First-principles data

According to r2SCAN, the neutral point defect v_S in CuInGeS4 [No. 82] (S-rich limit) has an E_f of 1.83 eV.
At the r2SCAN+rVV10 level, the neutral point defect v_Ag in SmAg3Se3 [No. 148] (Ag-rich limit) shows an E_f of 0.70 eV.
According to r2SCAN, the neutral point defect v_Cu in Cu2ZnSiSeS3 [No. 7] (Cu-rich limit) has an E_f of 0.53 eV.
According to r2SCAN+U, the neutral point defect v_Ni in triclinic perovskite bismuth nickel oxide (Ni-rich limit) has an E_f of 3.38 eV.
At the r2SCAN level, the neutral point defect v_Cu in monoclinic copper germanium sulphide (Cu-rich limit) shows an E_f of 0.45 eV.
At the HSE06+D3 level, the neutral point defect v_Se in Sr3Bi2Se6 [No. 63] (Se-rich limit) shows an E_f of 2.55 eV.
According to r2SCAN, the neutral point defect v_O in Hf7ZrO16 [No. 2] (O-rich limit) has an E_f of 6.68 eV.
At the r2SCANh level, a neutral O vacancy in orthorhombic LaFeO3 [Pnma] (O-rich) shows an E_f of 5.06 eV.
At the r2SCAN level, a neutral Au vacancy in BaSrAuGe3 [Fmmm] (Au-rich) shows an E_f of 1.40 eV.
At the r2SCAN level, the neutral point defect v_N in NaY2NS2 [No. 164] (N-rich limit) shows an E_f of 3.65 eV.
At the r2SCAN level, the neutral point defect Va_Ta in TaVI6 [No. 146] (Ta-rich limit) shows an E_f of 2.18 eV.
According to r2SCAN, the neutral point defect v_Cu in CuPdS2 [No. 12] (Cu-rich limit) has an E_f of 0.25 eV.